Computed values

Crystal  Space group  System  Method  Mean outward NN displacement Δr around the defect [Å]  Largest atomic shift in the host crystal [Å]
Nb6RuIn  Pm-3  neutral point defect Nb_Ru, 32-atom cell  r2SCAN meta-GGA  0.039  0.041
Y2PtCu4Ga3  P-4m2  neutral point defect Pt_Ga (5-fold site), 30-atom cell  r2SCAN meta-GGA  0.024  0.509
Zr4V4RuNi3  Amm2  neutral point defect Ru_Zr (next to 6 Ni, 1 Ru, 5 V and 4 Zr), 36-atom cell  r2SCAN meta-GGA  -0.030  0.295
YAlSi  I41md  neutral Y vacancy, 30-atom cell  r2SCAN meta-GGA  -0.113  0.368